{"compound": "thallium–bismuth neutral-atom pair in isolation", "system": "lowest electronic state found, head-on collision, by centre-of-mass energy", "method": "scalar-relativistic MP2", "remark": "not checked against measurements", "minimum interatomic separation R_min in a collision at 300 eV [Å]": 1.087}
{"compound": "an isolated pair of neutral Be and Rh atoms", "system": "lowest electronic state found, head-on collision, by centre-of-mass energy", "method": "scalar-relativistic Hartree-Fock", "remark": "not checked against measurements", "minimum interatomic separation R_min in a collision at 3000 eV [Å]": 0.2183}
{"compound": "tantalum–bismuth neutral-atom pair in isolation", "system": "lowest electronic state found, head-on collision, by centre-of-mass energy", "method": "scalar-relativistic r2SCAN", "remark": "not checked against measurements; lacks spin-orbit coupling, which matters here", "minimum interatomic separation R_min in a collision at 1 eV [Å]": 2.072, "minimum interatomic separation R_min in a collision at 3 eV [Å]": 1.992, "minimum interatomic separation R_min in a collision at 10 eV [Å]": 1.825, "minimum interatomic separation R_min in a collision at 30 eV [Å]": 1.592, "minimum interatomic separation R_min in a collision at 100 eV [Å]": 1.300}
{"compound": "sodium–magnesium neutral-atom pair in isolation", "system": "lowest electronic state found, head-on collision, by centre-of-mass energy", "method": "scalar-relativistic LDA", "remark": "not checked against measurements", "minimum interatomic separation R_min in a collision at 1000 eV [Å]": 0.3357, "minimum interatomic separation R_min in a collision at 3000 eV [Å]": 0.2034}
{"compound": "silicon–rhenium neutral-atom pair in isolation", "system": "lowest electronic state found, head-on collision, by centre-of-mass energy", "method": "scalar-relativistic LDA", "remark": "not checked against measurements", "minimum interatomic separation R_min in a collision at 300 eV [Å]": 0.795, "minimum interatomic separation R_min in a collision at 1000 eV [Å]": 0.564, "minimum interatomic separation R_min in a collision at 3000 eV [Å]": 0.3951}
{"compound": "arsenic–tungsten neutral-atom pair in isolation", "system": "lowest electronic state found, head-on collision, by centre-of-mass energy", "method": "scalar-relativistic PBE0", "remark": "not checked against measurements; lacks spin-orbit coupling, which matters here", "minimum interatomic separation R_min in a collision at 1 eV [Å]": 1.799, "minimum interatomic separation R_min in a collision at 3 eV [Å]": 1.734, "minimum interatomic separation R_min in a collision at 10 eV [Å]": 1.598, "minimum interatomic separation R_min in a collision at 30 eV [Å]": 1.404, "minimum interatomic separation R_min in a collision at 100 eV [Å]": 1.138}
{"compound": "cobalt–ruthenium neutral-atom pair in isolation", "system": "lowest electronic state found, head-on collision, by centre-of-mass energy", "method": "scalar-relativistic ωB97M-V", "remark": "not checked against measurements", "minimum interatomic separation R_min in a collision at 1 eV [Å]": 1.722, "minimum interatomic separation R_min in a collision at 3 eV [Å]": 1.624, "minimum interatomic separation R_min in a collision at 10 eV [Å]": 1.433, "minimum interatomic separation R_min in a collision at 30 eV [Å]": 1.236, "minimum interatomic separation R_min in a collision at 100 eV [Å]": 1.010, "minimum interatomic separation R_min in a collision at 300 eV [Å]": 0.803}
{"compound": "scandium–zirconium neutral-atom pair in isolation", "system": "lowest electronic state found, head-on collision, by centre-of-mass energy", "method": "scalar-relativistic CCSD(T)", "remark": "not checked against measurements", "minimum interatomic separation R_min in a collision at 1 eV [Å]": 1.850, "minimum interatomic separation R_min in a collision at 3 eV [Å]": 1.747, "minimum interatomic separation R_min in a collision at 10 eV [Å]": 1.550, "minimum interatomic separation R_min in a collision at 30 eV [Å]": 1.326, "minimum interatomic separation R_min in a collision at 100 eV [Å]": 1.051, "minimum interatomic separation R_min in a collision at 300 eV [Å]": 0.812}
{"compound": "silver–lead neutral-atom pair in isolation", "system": "lowest electronic state found, head-on collision, by centre-of-mass energy", "method": "scalar-relativistic ωB97M-V", "remark": "not checked against measurements; lacks spin-orbit coupling, which matters here", "minimum interatomic separation R_min in a collision at 1 eV [Å]": 2.106, "minimum interatomic separation R_min in a collision at 3 eV [Å]": 1.991, "minimum interatomic separation R_min in a collision at 10 eV [Å]": 1.788, "minimum interatomic separation R_min in a collision at 30 eV [Å]": 1.555, "minimum interatomic separation R_min in a collision at 100 eV [Å]": 1.279}
{"compound": "cobalt–bromine neutral-atom pair in isolation", "system": "lowest electronic state found, head-on collision, by centre-of-mass energy", "method": "scalar-relativistic LDA", "remark": "not checked against measurements", "minimum interatomic separation R_min in a collision at 1000 eV [Å]": 0.569, "minimum interatomic separation R_min in a collision at 3000 eV [Å]": 0.3956}
{"compound": "an isolated pair of neutral V and As atoms", "system": "lowest electronic state found, head-on collision, by centre-of-mass energy", "method": "scalar-relativistic Hartree-Fock", "remark": "not checked against measurements", "minimum interatomic separation R_min in a collision at 3 eV [Å]": 1.879, "minimum interatomic separation R_min in a collision at 10 eV [Å]": 1.594, "minimum interatomic separation R_min in a collision at 30 eV [Å]": 1.309, "minimum interatomic separation R_min in a collision at 100 eV [Å]": 1.028, "minimum interatomic separation R_min in a collision at 300 eV [Å]": 0.777, "minimum interatomic separation R_min in a collision at 1000 eV [Å]": 0.538}
{"compound": "beryllium–silicon neutral-atom pair in isolation", "system": "lowest electronic state found, head-on collision, by centre-of-mass energy", "method": "scalar-relativistic LDA", "remark": "not checked against measurements", "minimum interatomic separation R_min in a collision at 1000 eV [Å]": 0.2397, "minimum interatomic separation R_min in a collision at 3000 eV [Å]": 0.1272}
{"compound": "rhodium–cesium neutral-atom pair in isolation", "system": "lowest electronic state found, head-on collision, by centre-of-mass energy", "method": "scalar-relativistic CCSD(T)", "remark": "not checked against measurements; less sure, as one determinant describes the pair poorly", "minimum interatomic separation R_min in a collision at 300 eV [Å]": 0.982}
{"compound": "an isolated pair of neutral Si and Xe atoms", "system": "lowest electronic state found, head-on collision, by centre-of-mass energy", "method": "scalar-relativistic LDA", "remark": "not checked against measurements", "minimum interatomic separation R_min in a collision at 1000 eV [Å]": 0.563, "minimum interatomic separation R_min in a collision at 3000 eV [Å]": 0.3774}
{"compound": "tantalum–thallium neutral-atom pair in isolation", "system": "lowest electronic state found, head-on collision, by centre-of-mass energy", "method": "scalar-relativistic CCSD(T)", "remark": "not checked against measurements; lacks spin-orbit coupling, which matters here", "minimum interatomic separation R_min in a collision at 1 eV [Å]": 2.206, "minimum interatomic separation R_min in a collision at 3 eV [Å]": 2.066, "minimum interatomic separation R_min in a collision at 10 eV [Å]": 1.837, "minimum interatomic separation R_min in a collision at 30 eV [Å]": 1.579, "minimum interatomic separation R_min in a collision at 100 eV [Å]": 1.278}
{"compound": "system of two uncharged Ga atoms in free space", "system": "lowest electronic state found, head-on collision, by centre-of-mass energy", "method": "scalar-relativistic CCSD(T)", "remark": "not checked against measurements", "minimum interatomic separation R_min in a collision at 1 eV [Å]": 1.854, "minimum interatomic separation R_min in a collision at 3 eV [Å]": 1.722, "minimum interatomic separation R_min in a collision at 10 eV [Å]": 1.501, "minimum interatomic separation R_min in a collision at 30 eV [Å]": 1.260, "minimum interatomic separation R_min in a collision at 100 eV [Å]": 1.004, "minimum interatomic separation R_min in a collision at 300 eV [Å]": 0.795}
{"compound": "an isolated pair of neutral P and Ru atoms", "system": "lowest electronic state found, head-on collision, by centre-of-mass energy", "method": "scalar-relativistic ωB97M-V", "remark": "not checked against measurements", "minimum interatomic separation R_min in a collision at 1 eV [Å]": 1.603, "minimum interatomic separation R_min in a collision at 3 eV [Å]": 1.542, "minimum interatomic separation R_min in a collision at 10 eV [Å]": 1.412, "minimum interatomic separation R_min in a collision at 30 eV [Å]": 1.232, "minimum interatomic separation R_min in a collision at 100 eV [Å]": 0.999, "minimum interatomic separation R_min in a collision at 300 eV [Å]": 0.774}
{"compound": "silicon–niobium neutral-atom pair in isolation", "system": "lowest electronic state found, head-on collision, by centre-of-mass energy", "method": "scalar-relativistic Hartree-Fock", "remark": "not checked against measurements", "minimum interatomic separation R_min in a collision at 1 eV [Å]": 1.953, "minimum interatomic separation R_min in a collision at 3 eV [Å]": 1.805, "minimum interatomic separation R_min in a collision at 10 eV [Å]": 1.563, "minimum interatomic separation R_min in a collision at 30 eV [Å]": 1.308, "minimum interatomic separation R_min in a collision at 100 eV [Å]": 1.027, "minimum interatomic separation R_min in a collision at 300 eV [Å]": 0.762}
{"compound": "fluorine–strontium neutral-atom pair in isolation", "system": "lowest electronic state found, head-on collision, by centre-of-mass energy", "method": "scalar-relativistic Hartree-Fock", "remark": "not checked against measurements", "minimum interatomic separation R_min in a collision at 1000 eV [Å]": 0.4444, "minimum interatomic separation R_min in a collision at 3000 eV [Å]": 0.2898}
{"compound": "niobium–cesium neutral-atom pair in isolation", "system": "lowest electronic state found, head-on collision, by centre-of-mass energy", "method": "scalar-relativistic r2SCAN", "remark": "not checked against measurements", "minimum interatomic separation R_min in a collision at 1000 eV [Å]": 0.711, "minimum interatomic separation R_min in a collision at 3000 eV [Å]": 0.509}
{"compound": "krypton–ruthenium neutral-atom pair in isolation", "system": "lowest electronic state found, head-on collision, by centre-of-mass energy", "method": "scalar-relativistic Hartree-Fock", "remark": "not checked against measurements", "minimum interatomic separation R_min in a collision at 1000 eV [Å]": 0.648, "minimum interatomic separation R_min in a collision at 3000 eV [Å]": 0.4643}
{"compound": "fluorine–yttrium neutral-atom pair in isolation", "system": "lowest electronic state found, head-on collision, by centre-of-mass energy", "method": "scalar-relativistic LDA", "remark": "not checked against measurements", "minimum interatomic separation R_min in a collision at 1000 eV [Å]": 0.4457, "minimum interatomic separation R_min in a collision at 3000 eV [Å]": 0.2914}
{"compound": "nitrogen–chlorine neutral-atom pair in isolation", "system": "lowest electronic state found, head-on collision, by centre-of-mass energy", "method": "scalar-relativistic LDA", "remark": "not checked against measurements", "minimum interatomic separation R_min in a collision at 1 eV [Å]": 1.197, "minimum interatomic separation R_min in a collision at 3 eV [Å]": 1.154, "minimum interatomic separation R_min in a collision at 10 eV [Å]": 1.058, "minimum interatomic separation R_min in a collision at 30 eV [Å]": 0.921, "minimum interatomic separation R_min in a collision at 100 eV [Å]": 0.731, "minimum interatomic separation R_min in a collision at 300 eV [Å]": 0.516}
{"compound": "phosphorus–bismuth neutral-atom pair in isolation", "system": "lowest electronic state found, head-on collision, by centre-of-mass energy", "method": "scalar-relativistic LDA", "remark": "not checked against measurements; lacks spin-orbit coupling, which matters here", "minimum interatomic separation R_min in a collision at 1 eV [Å]": 1.769, "minimum interatomic separation R_min in a collision at 3 eV [Å]": 1.712, "minimum interatomic separation R_min in a collision at 10 eV [Å]": 1.579, "minimum interatomic separation R_min in a collision at 30 eV [Å]": 1.377, "minimum interatomic separation R_min in a collision at 100 eV [Å]": 1.096}